DFT results

r²SCAN + harmonic transition-state theory run on ruthenium(IV) oxide (RuO2) (P4_2/mnm, no. 136), interstitial Cl diffusion, at rest Cl takes a site of O and pushes that atom out, in the fastest direction, along [001] (remark: not checked against measurements; run without spin, though r2SCAN would give the crystal moments; one saddle of the network is mostly a move of host atoms, with an assumed prefactor; an unconverged hop may be higher; most of the impurity would be trapped at vacancies, so a measured diffusivity would be lower; reaching this path from the most stable site may cost more) finished: log10 of the diffusivity in m²/s (100 °C) = -20.3, log10 of the diffusivity in m²/s (400 °C) = -14.4, log10 of the diffusivity in m²/s (800 °C) = -11.6, activation energy of diffusion (Arrhenius slope at 400 °C) = 0.99 eV, log10 of the diffusion prefactor D0 in m²/s (400 °C) = -7.0
optB88-vdW//rev-vdW-DF2 run on hydrogen-assisted abstraction RuCl2(CO)3* + H* → RuCl(CO)3* + HCl* on Ru(0001) precovered with 9.8 H per nm², 1.02 nm² cell (remark: the same calculation in rev-vdW-DF2 missed its lab check on clean surfaces' barriers; the barrier may be too high, as the path starts above the reactants' lowest state; the barrier may be too low, as DFT didn't follow the whole path; DFT didn't follow the whole path) finished: activation barrier from the separately adsorbed reactants = 1.40 eV
r²SCAN+rVV10 run on free-standing HfO2 slab (parent phase: antipolar orthorhombic Pbca, orientation: (010), cation layers: 6), indexed on a 10.0 × 5.2 × 5.0 Å cell, at +1.5% biaxial strain, bare (remark: not checked against measurements; it may have no barrier to the lower form; only metastable) finished: surface stress along the cell's 5.12 Å edge (positive if tensile) = -5.13 N/m, surface stress perpendicular to the cell's 5.12 Å edge (positive if tensile) = -3.51 N/m, magnitude of the shear surface stress along the cell's 5.12 Å edge = 1.45 N/m
rev-vdW-DF2 on r²SCAN+rVV10 geometries run on one F atom on free-standing graphene with a four-atom hole (one C and its three neighbours) whose 6 rim atoms each carry one H (remark: barely checked against measurements) finished: binding energy (at its deepest site, against the free atom, positive if bound) = 3.47 eV, energy relative to ½ F2 (at its deepest site) = -2.29 eV, energy relative to an adatom on the pristine sheet (at its deepest site) = -1.58 eV
DFT-r2SCAN run on niobium nitride (NbN) (P-6m2, no. 187), V_Nb–C complex, C next to 1 N, host N displaced off the lattice sites, including the vacancy's formation, C taken from CH4 with release of H2, removed Nb referred to the pure element (remark: not checked against measurements) finished: solution energy (without zero-point energy) = 8.05 eV, solution energy (with zero-point energy) = 7.52 eV
HSE06-D3(BJ)//r²SCAN+rVV10 run on fluorinated alpha-Al2O3(0001), 10.2 F/nm², reaction Al* + 3 F* + 3 CF3COOH(g) → Al vacancy + Al(CF3COO)3(g) + 3 HF(g) at a top Al atom (originally bonded to 3 F and 3 O), in a rebuilt form of the surface, 1.37 nm² cell (remark: r2SCAN+rVV10 missed its lab check on which materials etch; the surface has many rebuilt forms, and lower ones may exist) finished: overall reaction energy per atom removed = 4.52 eV
DFT-r2SCAN run on amorphous 1:3:2 indium-gallium-zinc oxide, Ga atom (with a share of the trapped electrons; neighbours O at 1.88, 1.90 and 2.03 Å; nearest metal Zn at 2.47 Å; 1.57 Å from the defect) at an O vacancy with one H 3.9 Å away (charge -1; as H on metal; the missing O was bonded to 1 Ga and 3 Zn; the metals nearest to the vacant site are Ga at 1.6 Å, Zn at 1.6 Å, Ga at 2.0 Å, Ga at 3.2 Å and Ga at 3.3 Å) (remark: a learned potential made the glass; it may ionize in a larger cell; metals trap two of the electrons, and in HSE06 such forms are almost never as stable as charge +1) finished: gain of s electrons in the atom's sphere (relative to the same atom without the defect) = 0.15
PBEsol ΔSCF on r²SCAN geometries run on amorphous HfO2 between TaN(001) electrodes with 4.8 more O per nm², N atom (bonded to 5 Ta at 2.18 to 2.29 Å; 3.2 Å from the defect's centre; in the electrode's outer plane) at N on O's site (2.1 Å into the amorphous HfO2 from the electrode's outer plane) in a stack (remark: atoms' shifts narrowly missed their lab check; one small model of the interface; the stack has a lower, rebuilt form; includes a wider rearrangement of the stack) finished: core-level N 1s binding energy (from the Fermi level, calibrated to one measured line) = 398.05 eV, core-level N 1s binding-energy shift (relative to the mean line inside the electrode without the defect) = -0.25 eV, initial-state part of the N 1s shift (relative to the mean line inside the electrode without the defect) = -0.27 eV, final-state (screening) part of the N 1s shift (relative to the mean line inside the electrode without the defect) = 0.02 eV
r²SCAN+rVV10 on rescaled r²SCAN geometries run on IrAl (Pm-3m), interstitial Br, under 1 bar each of HBr and H2, if no compound forms (remark: not checked against measurements; the real crystal is probably full of vacancies, unlike this ideal one; the small cell strains the interstitial, raising its energy) finished: log10 of the solubility in Br atoms per host atom (100 °C) = -161.0, log10 of the solubility in Br atoms per host atom (400 °C) = -91.3, log10 of the solubility in Br atoms per host atom (800 °C) = -58.9
RPBE//rev-vdW-DF2 run on Al(N(CH3)2)2I/Al-terminated D0₂₃-ZrAl3(110) (remark: the same calculation in rev-vdW-DF2 missed its lab check on binding energies; some starts fell apart, so it may be short-lived) finished: harmonic free energy of adsorption at 10 Pa (200 °C) = 0.11 eV, harmonic free energy of adsorption at 10 Pa (300 °C) = 0.44 eV, harmonic free energy of adsorption at 10 Pa (400 °C) = 0.76 eV
r²SCAN ΔSCF run on gallium nitride (GaN), complex of the N vacancy and Zn incorporated on the Ga sublattice, charge 0, atom: Zn with 3 N at 1.97 Å, part of the defect (remark: such values missed their lab check, which had only other elements) finished: core-level Zn 2p binding-energy shift (relative to Zn on Ga's site at charge -1) = 1.10 eV, initial-state part of the Zn 2p shift (relative to Zn on Ga's site at charge -1) = 1.32 eV, final-state (screening) part of the Zn 2p shift (relative to Zn on Ga's site at charge -1) = -0.22 eV
rev-vdW-DF2//r²SCAN+rVV10 run on originally bare (010) face of alpha-MoO3 after uptake of 5.4 HCl molecules per square nanometer, 1.29 nm² cell (remark: a rebuilt layer, which a real surface needn't reach; the slab may be too thin) finished: shift of the vacuum level from the unmodified surface (against the potential deep in the slab) = -0.44 eV
transition-state theory on r²SCAN+rVV10 run on Ge(110), with one H on each top Ge atom, etch step (*Ge)(*GeH)2Ge• + SF4(g) → (*Ge)(*GeH)2GeF + SF3(g) (the dangling bond taking F from SF4), 1.36 nm² cell (remark: this method missed its lab check on barriers; semilocal DFT tends to lower or remove radicals' barriers) finished: log10 of the rate of crossing the barrier in s⁻¹ (from the gas at 1 Torr, per free site, 25 °C) = 1.5, log10 of the rate of crossing the barrier in s⁻¹ (from the gas at 1 Torr, per free site, 250 °C) = 1.6, log10 of the rate of crossing the barrier in s⁻¹ (from the gas at 1 Torr, per free site, 600 °C) = 1.9, log10 of the rate constant of crossing the barrier in s⁻¹ (from the adsorbed state, 25 °C) = 5.9, log10 of the rate constant of crossing the barrier in s⁻¹ (from the adsorbed state, 250 °C) = 8.9, log10 of the rate constant of crossing the barrier in s⁻¹ (from the adsorbed state, 600 °C) = 10.5
r²SCAN ΔSCF run on 2H-molybdenum disulphide, complex of Re incorporated on the Mo sublattice and Cl incorporated on the S sublattice, 2H polytype, at the measured lattice, charge 0, atom: Cl with 2 Mo at 2.49 Å, 4 S at 2.97 to 3.21 Å and 1 Re at 3.12 Å, part of the defect (remark: such values missed their lab check, which had only other elements) finished: core-level Cl 2p binding-energy shift (relative to Cl on S's site at charge +1) = -1.93 eV, initial-state part of the Cl 2p shift (relative to Cl on S's site at charge +1) = -1.92 eV, final-state (screening) part of the Cl 2p shift (relative to Cl on S's site at charge +1) = -0.01 eV
r²SCAN with semicore states run on amorphous 5:1:3 indium-gallium-zinc oxide, In atom (bonded to 5 O at 2.05 to 2.28 Å), defect-free, quenched sample 6 (remark: such values missed their lab check, which had only other elements; a learned potential made the glass) finished: quadrupole coupling C_Q of ¹¹⁵In = -379 MHz
rev-vdW-DF2 with HSE06 band edges run on BN (F-43m), Se on N's site, with the pure elements as reservoirs (remark: not converged with the cell's size; not checked against measurements) finished: formation energy with Fermi level in mid gap = 9.36 eV, most stable charge with Fermi level in mid gap = 1 e
rev-vdW-DF2 run on Hf(CpH)(NH2)Cl2 adsorbed on Hf/N-terminated HfN(100) (remark: this method missed its lab check) finished: formation energy (against Hf(s), CH4(g), HCl(g), NH3(g) and H2(g)) = -2.18 eV
DFT-HSE06 run on near-interface Si vacancy, ZrO2/SiO2 on (001) Si, 7.2 Å into the Si from interface 1, the upper (001) face of Si against SiO2, at a site bonded to 4 Si (remark: one site in one model; a nearby site is lower; a lower state of another sort isn't counted; this method missed its lab check) finished: transition level above valence band of Si (+1/0) = 0.26 eV, transition level below conduction band of Si (+1/0) = 0.86 eV, transition level above valence band of amorphous SiO2 (+1/0) = 4.24 eV, transition level below conduction band of amorphous SiO2 (+1/0) = 3.23 eV, transition level above valence band of amorphous ZrO2 (+1/0) = 3.37 eV, transition level below conduction band of amorphous ZrO2 (+1/0) = 1.69 eV
DFT-r2SCAN run on dimolybdenum carbide (Mo2C) (Pbcn, no. 60), ζ-Fe2N-type structure, axes a < c < b, in shear on (100) along [001], other stresses relaxed finished: shortest Mo-C distance (among the unstrained crystal's neighbours, at the highest stress) = 2.03 Å, longest Mo-C distance (among the unstrained crystal's neighbours, at the highest stress) = 2.20 Å
r²SCAN with a full core hole run on amorphous phase of InGaZnO4 (3 K/ps quench), O atom (neighbours Ga at 1.90 Å (which has 4 O), Ga at 1.98 Å (5 O), In at 2.20 Å (5 O), In at 2.23 Å (5 O); 2.24 Å from the defect) at an O vacancy (charge +2; the missing O was bonded to 3 In; nearest metals In at 1.9 Å, In at 2.3 Å, In at 2.3 Å, Ga at 3.0 Å and Ga at 3.5 Å), 1 eV broadening, energy scale calibrated to ZnO's measured peak (remark: such values missed their lab check; a learned potential made the glass) finished: onset of the O K-edge absorption (where the cross-section reaches 0.25 Mb) = 532.61 eV, centroid of the O K-edge absorption (over 528 to 548 eV) = 538.58 eV, peak energy of the O K-edge absorption (1st of 2 peaks) = 535.0 eV, peak energy of the O K-edge absorption (2nd of 2 peaks) = 538.1 eV
DFT-HSE06 run on bixbyite indium(III) oxide, complex of H at an interstitial site and F at an interstitial site, net spin 1 μB at charge +1 and 0 μB at charge 0 (remark: the host itself traps this carrier about as well) finished: transition level above valence band (+1/0) = 0.30 eV, transition level below conduction band (+1/0) = 2.31 eV
r²SCAN + T-matrix run on zinc oxide (ZnO), Bi incorporated on the Zn sublattice, charge +1 (remark: not checked against measurements; the defect's scattering is probably a little low; a charged defect's resonance can depend on the cell's size) finished: lowest resonant phonon-scattering frequency (sharp or broad, from the scattering phase shifts) = 1.4 THz
DFT-r2SCAN run on antipolar orthorhombic (Pbca) ZrO2 with Ce on 6.25% of the cation sites, clamped to the polar phase's (001) plane at +2% biaxial strain, in its own lowest orientation, one quasi-random Zr30Ce2O64 cell (remark: not checked against measurements) finished: computed band gap (counting any defect levels) = 2.38 eV
ωB97M-V/SMD//B3LYP-D4 run on water-phase oxidation of Si-H in the SiGe model cluster Si(GeH3)3-H by H2O2 with NH3, 3 further explicit waters, etchant at 1 mol/L, its parts already together, multistep oxidation (remark: this method missed its lab check; probably too high, as this functional overestimates saddles with a long O-O bond) finished: gas-phase electronic part of the Gibbs energy barrier at 25 °C = 76.0 kJ/mol, continuum solvation part of the Gibbs energy barrier at 25 °C = -9.9 kJ/mol, zero-point part of the Gibbs energy barrier at 25 °C = -0.6 kJ/mol, thermal enthalpy part of the Gibbs energy barrier at 25 °C = 2.0 kJ/mol, entropic (-TΔS) part of the Gibbs energy barrier at 25 °C = 53.9 kJ/mol
DFT-r2SCAN run on amorphous 3:1:2 indium-gallium-zinc oxide, O atom (bonded to 2 In, 1 Ga and 1 Zn; 3.72 Å from the defect) at interstitial H (charge +1; as a hydroxyl; nearest metals Zn at 2.4 Å, In at 2.5 Å, Zn at 2.7 Å, In at 2.8 Å and Ga at 2.8 Å) (remark: not checked against measurements; a learned potential made the glass; without the cell's charged background, about 0.2 eV higher per unit of positive charge; with the core hole its sign may differ) finished: initial-state O 1s binding-energy shift (relative to its element's mean in the defect-free film) = 0.27 eV, initial-state O 1s binding-energy shift (relative to the same atom without the defect) = 0.08 eV
ωB97X-D3(BJ) run on the reactant complex of the gas-phase reaction Hf(MeCp)2(CH3)2 + SiF(OH)(OSiH3)2 → Hf(OSiF(OSiH3)2)(MeCp)(CH3)2 + MeCpH, singlet; second reactant: a molecular model of a silanol beside a fluoride; surface modeled: silica; MeCpH: 1-methylcyclopentadiene finished: entropy at 298 K and 1 bar relative to the separated reactants = -199.3 J/(mol K), total Hirshfeld charge on the first reactant's atoms = 0.10 e
HSE06 on r²SCAN geometries run on amorphous 1:3:6 indium-gallium-zinc oxide, O atom (bonded to 2 Ga and 1 Zn; 2.97 Å from the defect) at an O vacancy (charge 0; the missing O was bonded to 1 Ga and 3 Zn; nearest metals Ga at 1.6 Å, Zn at 1.6 Å, Zn at 2.1 Å, Zn at 2.4 Å and Ga at 3.4 Å) (remark: such values missed their lab check; a learned potential made the glass) finished: quadrupole coupling C_Q of ¹⁷O = 5.18 MHz
PBE0-D4//rev-vdW-DF2 run on the sublimation 1/2 Cd2(C7H14NS2)4(s) → CdC14H28N2S4(g) (C7H14NS2 has SMILES CC(C)N(C(=S)[S-])C(C)C), molecular crystal, space group P21/c, 2 formula units per primitive cell (remark: the same calculation in rev-vdW-DF2 missed its lab check on differences between like compounds) finished: static sublimation energy (no vibrations) = 167.3 kJ/mol, sublimation enthalpy at 298 K = 164.0 kJ/mol
DFT-HSE06 run on H_i defect in amorphous Sn-Zn oxide, cation ratio Sn:Zn = 1:1, Fermi level at the conduction band minimum, against ½H2 (remark: a learned potential made the glass; not checked against measurements) finished: standard deviation over sites of the formation energy (charge +1) = 0.17 eV, standard deviation over sites of the formation energy (charge -1, counting only the hydride at -1) = 0.28 eV
transition-state theory on PBEsol with r²SCAN+rVV10's prefactor run on single chromium adatom at an A-type step, with its square microfacet, on Ag(111) (remark: the same calculation in r2SCAN+rVV10 missed its lab check on barriers) finished: rate per path of hopping along the step's foot (25 °C) = 1.7e+07 s⁻¹, rate per path of hopping along the step's foot (100 °C) = 2e+08 s⁻¹, rate per path of hopping along the step's foot (250 °C) = 3.2e+09 s⁻¹, rate per path of hopping along the step's foot (400 °C) = 1.5e+10 s⁻¹
r²SCAN on HSE06 geometries run on HfSiO4 (I41/amd), Cu on Hf's site, charge 0, spin 3/2, about Cs symmetry, nucleus: O with 1 Si at 1.67 Å and 1 Hf at 2.15 Å, 2.88 Å from the atom with the most spin (remark: a lower, rearranged state exists; the ground state is unsure) finished: quadrupole coupling eQVzz/h of ¹⁷O = -10.2 MHz, net spin on the atom (in its Voronoi cell) = 0.623 electrons
DFT-r2SCAN run on normal spinel magnesium aluminate, Pb incorporated on the Al sublattice finished: Bader charge of the Pb atom (defect charge +1) = 2.17 e, Bader charge of the Pb atom (defect charge 0) = 1.65 e, Bader charge of the Pb atom (defect charge -1) = 1.26 e